First-principles data

PET-MAD-S 1.6 (machine-learned potential) predicts that Cd3HgSe4 [Pm] (-1.2% biaxial strain in the (100) plane) has a V/N of 28.7 Å³ per atom.
rev-vdW-DF2 predicts that HfSnS2Te2 [No. 164] has a V/N of 26.1 Å³ per atom.
r²SCAN gives CdInGaGeN4 [No. 82] (uniaxial strain ε = -1% along [100]) a V/N of 13.2 Å³ per atom.
HSE06 predicts that InAl4AsPSb3 [P1] (P1 order with 80% unlike pairs) has a V/N of 26.9 Å³ per atom.
LDA gives Ni3Pt4Cu [P4/mmm] (+2% uniaxial strain along [001]) a V/N of 12.7 Å³ per atom.
PBEsol gives Mg3Hg2Se5 [I-4m2] (+0.75% biaxial strain in the (001) plane) a V/N of 27.4 Å³ per atom.
HSE03 predicts that Y2W [No. 139] (at 4 GPa) has a V/N of 24.8 Å³ per atom.
PBEsol gives B7As3Sb4 [No. 146] (ε_biax = -3.6% in the (0001) plane) a V/N of 15.0 Å³ per atom.